First-principles data

We ran EAM (force field) on CoPd<sub>2</sub>Ni<sub>2</sub> intermetallic (I4mm) and found that its compression modulus is 160 GPa. We ran MACE-MPA-0 (machine-learned potential) on Mg6TeSe5 (P31m) and found that its compression modulus is 45 GPa. When Bi<sub>2</sub>InSbTe<sub>6</sub> (Pm) is calculated with PET-OMat-S+D3(BJ) (machine-learned potential), the compression modulus is 40 GPa. When InO<sub>14</sub>Sc<sub>3</sub>Si<sub>4</sub> (C2) is calculated with SevenNet-l3i5 (machine-learned potential), the compression modulus is 157 GPa. When BS<sub>3</sub>Sc (R-3c) is calculated with PBE, the compression modulus is 71 GPa. We ran rigid-ion Morse (force field) on cobalt chromium iron oxide (Co<sub>2</sub>CrFe<sub>3</sub>O<sub>8</sub>) (R-3m) (remark: not the ground state) and found that its compression modulus is 179 GPa. When PdNiAu2 (P4/mmm) is calculated with PBE, the compression modulus is 156 GPa. When ordered InSb<sub>0.75</sub>As<sub>0.25</sub> (P-43m) is calculated with PET-OMat-S (machine-learned potential), the compression modulus is 37 GPa. When Hf3ZrNb4N8 (P-6m2) is calculated with PET-MAD-S 1.6 (machine-learned potential), the compression modulus is 238 GPa. When tungsten molybdenum carbide (WMoC) (P2<sub>1</sub>2<sub>1</sub>2) is calculated with PET-MAD-S 1.6 (machine-learned potential), the compression modulus is 294 GPa. We ran MACE-MPA-0 (machine-learned potential) on zinc aluminum hafnium nitride (ZnAl<sub>4</sub>HfN<sub>6</sub>) (Cm) and found that its compression modulus is 169 GPa. We ran PET-OMat-S (machine-learned potential) on tantalum niobium carbide (Ta<sub>3</sub>NbC<sub>3</sub>) (R3m) and found that its compression modulus is 261 GPa. When In2GaAlO6 (R3) is calculated with SevenNet-l3i5 (machine-learned potential), the compression modulus is 162 GPa. When MgAl<sub>4</sub> intermetallic (P-1) is calculated with EAM (force field) (remark: doubtful), the compression modulus is 73 GPa. When lead aluminum gallium oxide (PbAlGaO<sub>4</sub>) (Cc) is calculated with SevenNet-l3i5 (machine-learned potential), the compression modulus is 60 GPa. We ran PBE on yttrium scandium nitride (YSc<sub>5</sub>N<sub>6</sub>) (C2/m) and found that its compression modulus is 187 GPa. When S<sub>2</sub>Se<sub>4</sub>Sn<sub>3</sub> (Cm) is calculated with PET-OMat-S+D3(BJ) (machine-learned potential), the compression modulus is 35 GPa. When PdPtGeSi (Pmn21) is calculated with MACE-MPA-0 (machine-learned potential), the compression modulus is 143 GPa. We ran MACE-MPA-0 (machine-learned potential) on ReMo3Sb2S4 (Pm, no. 6) and found that its compression modulus is 80 GPa. We ran MACE-MPA-0 (machine-learned potential) on Ta6C2N (P312) and found that its compression modulus is 284 GPa. We ran PET-OMat-S (machine-learned potential) on titanium tungsten nickel germanide (TiW<sub>2</sub>NiGe<sub>8</sub>) (Pm) and found that its compression modulus is 114 GPa. We ran MACE-MPA-0 (machine-learned potential) on ordered In<sub>0.5</sub>Al<sub>0.5</sub>B<sub>2</sub>N<sub>3</sub> (Cm) and found that its compression modulus is 245 GPa. When HfTiSi4 (F222) is calculated with MACE-MPA-0 (machine-learned potential), the compression modulus is 154 GPa. When PdNiSi2 (Pmn21) is calculated with MACE-MPA-0 (machine-learned potential), the compression modulus is 159 GPa. When BiK<sub>2</sub>O<sub>6</sub>Sb (R3) is calculated with PBEsol+D3, the compression modulus is 64 GPa. When Th2SiGeO8 (I-4m2) is calculated with r²SCAN, the compression modulus is 172 GPa. We ran PBEsol on ordered Ta<sub>0.75</sub>Nb<sub>0.25</sub>P (C2) and found that its compression modulus is 215 GPa. We ran PET-OMat-S (machine-learned potential) on Na<sub>6</sub>S<sub>2</sub>Se<sub>2</sub>Zn (Cmc2<sub>1</sub>) and found that its compression modulus is 28 GPa. When ordered Hf<sub>0.5</sub>Ti<sub>0.5</sub>VO<sub>4</sub> (Pm) is calculated with PET-OMat-S (machine-learned potential), the compression modulus is 82 GPa. When Nb2WMo2 (Fmm2) is calculated with MACE-MPA-0 (machine-learned potential), the compression modulus is 273 GPa. When ordered PdTe<sub>0.25</sub>Se<sub>0.25</sub>S<sub>1.5</sub> (P1) is calculated with PET-MAD-S 1.6 (machine-learned potential), the compression modulus is 35 GPa. We ran MACE-MPA-0 (machine-learned potential) on iron cobalt zinc oxide (FeCo<sub>4</sub>ZnO<sub>8</sub>) (R3m) and found that its compression modulus is 132 GPa.